Computed values

We ran r2SCAN+rVV10 on ScTiCu4Al2 (P4/mmm) and found that its density of states within about 0.2 eV of the Fermi energy is 0.277 states/eV per atom.

When BaCa2MgO (No. 123) (using the BaSr2MgO cell parameters) is calculated with OFR2, the density of states within about 0.2 eV of the Fermi energy is 0.652 states/eV per atom.

We ran r²SCAN on Ta4Au (Fmmm) (-1% biaxial strain in the (010) plane) and found that its density of states within about 0.2 eV of the Fermi energy is 0.846 states/eV per atom, its E_strained − E_unstrained is 3.652 meV/atom and its mean in-plane stress σ∥ (positive = tensile) is -3.379 GPa.

When La2SrIn (No. 123) is calculated with r2SCAN+SOC (remark: doubtful), the density of states within about 0.2 eV of the Fermi energy is 1.391 states/eV per atom.

When Zr3CuZn2 (No. 99) is calculated with PBEsol+SOC, the density of states within about 0.2 eV of the Fermi energy is 0.736 states/eV per atom.

We ran HSE06 on Hf2ScN (No. 194) (uniaxial [11-20] strain of +2.4%) and found that its density of states within about 0.2 eV of the Fermi energy is 0.507 states/eV per atom, its E_strained − E_unstrained is 7.249 meV/atom and its tension-positive uniaxial stress is 5.483 GPa.

We ran HSE06 on CrCu5 (No. 65) (remark: not the ground state) and found that its density of states within about 0.2 eV of the Fermi energy is 0.250 states/eV per atom, its spin polarization near the Fermi level is -17.41 % and its highest spin magnetic moment among all atomic sites is 3.917 μ_B.

We ran HSE06 on TiIrCu (Cmcm) (at 2.5 GPa) and found that its density of states within about 0.2 eV of the Fermi energy is 0.187 states/eV per atom.

We ran HSE06 on AuZn5 (P-62m) (-1.5% biaxial strain in the (0001) plane) and found that its density of states within about 0.2 eV of the Fermi energy is 0.166 states/eV per atom, its E_strained − E_unstrained is 2.743 meV/atom and its mean in-plane stress σ∥ (positive = tensile) is -2.267 GPa.

We ran PBEsol+SOC on CdSn (No. 221) (using the InSn cell parameters) and found that its density of states within about 0.2 eV of the Fermi energy is 0.517 states/eV per atom and its average band velocity magnitude at EF is 11.18 10⁵ m/s.

When TaZnGaSi (No. 119) is calculated with PBEsol, the density of states within about 0.2 eV of the Fermi energy is 0.383 states/eV per atom, the average band velocity magnitude at EF is 4.606 10⁵ m/s, the G_Hill is 86.02 GPa, the E_Hill is 216.8 GPa, the C11 is 255.8 GPa and the C12 is 152.5 GPa.

When RhCuAl2 (No. 186) is calculated with TM, the density of states within about 0.2 eV of the Fermi energy is 0.386 states/eV per atom.

We ran LAK on rutile MoO2 (P42/mnm) and found that its density of states within about 0.2 eV of the Fermi energy is 0.200 states/eV per atom, its spin polarization near the Fermi level is 100 % and its highest spin magnetic moment among all atomic sites is 1.912 μ_B.

When Zr3Al (Pmmn) (on the lattice of Zr3Sn) is calculated with AM05 (remark: doubtful: the average over energy may be far from the value at the Fermi level itself, and can even change the other way), the density of states within about 0.2 eV of the Fermi energy is 0.992 states/eV per atom.

We ran AM05 on HfZr2Ru3 (P4/mmm) (-4.5% uniaxial strain along [001], other dimensions held) and found that its density of states within about 0.2 eV of the Fermi energy is 0.307 states/eV per atom, its E_strained − E_unstrained is 43.31 meV/atom and its tension-positive uniaxial stress is -19.37 GPa.

We ran PBEsol on Hf2Si (No. 140) ((001) biaxial strain, ε = -1.2%) and found that its density of states within about 0.2 eV of the Fermi energy is 0.439 states/eV per atom, its E_strained − E_unstrained is 5.324 meV/atom and its mean in-plane stress σ∥ (positive = tensile) is -3.874 GPa.

When RuCuP (No. 216) is calculated with r²SCAN, the density of states within about 0.2 eV of the Fermi energy is 0.463 states/eV per atom, the average band velocity magnitude at EF is 6.480 10⁵ m/s, the G_Hill is 67.29 GPa, the E_Hill is 181.8 GPa, the C11 is 295.4 GPa and the C12 is 157.9 GPa.

We ran HSE06 on Al4NP2Bi (Pmm2) and found that its density of states within about 0.2 eV of the Fermi energy is 0.173 states/eV per atom.

We ran r²SCAN on TiTa4Mo (C2/m) and found that its density of states within about 0.2 eV of the Fermi energy is 1.226 states/eV per atom.

When ZrAuHg4 (P6/mmm) is calculated with AM05, the density of states within about 0.2 eV of the Fermi energy is 0.456 states/eV per atom.

When TiNiPd2 (No. 123) (P = 9 GPa) is calculated with LDA, the density of states within about 0.2 eV of the Fermi energy is 0.436 states/eV per atom and the average band velocity magnitude at EF is 2.303 10⁵ m/s.

We ran PBEsol on WNi4 (R-3m) (remark: doubtful) and found that its density of states within about 0.2 eV of the Fermi energy is 1.589 states/eV per atom.

When CaRu2GeAs (I4mm) (+1% biaxial strain in the (100) plane, other dimensions held) is calculated with r²SCAN, the density of states within about 0.2 eV of the Fermi energy is 0.512 states/eV per atom, the E_strained − E_unstrained is 2.775 meV/atom and the mean in-plane stress σ∥ (positive = tensile) is 2.411 GPa.

We ran rMS-RPBEl on PtTe5 (P2/m) (+2.25% shear strain between [010] and [100]) and found that its density of states within about 0.2 eV of the Fermi energy is 0.270 states/eV per atom, its E_strained − E_unstrained is 1.493 meV/atom and its tangential stress is 0.752 GPa.